When the point defect Os_Al in alpha-aluminium oxide (charge 0, spin 1/2, about C3 symmetry, nucleus: Al with 6 O at 1.84 to 2.03 Å, 2.69 Å from the atom with the most spin) is calculated with r2SCAN on HSE06 geometries, the ²⁷Al quadrupolar coupling constant is 4.43 MHz and the atomic spin population (Voronoi partitioning) is 0.003 electrons.
When the Ca_Al–S_N center in 2H-aluminium nitride (charge +1, spin 1/2, about Cs symmetry, nucleus: Al with 4 N at 1.86 to 1.90 Å, 1.9 Å from the atom with the most spin, mean of 2 alike) is calculated with r2SCAN on HSE06 geometries (remark: the sign means little, as η is near 1), the ²⁷Al quadrupolar coupling constant is 5.00 MHz.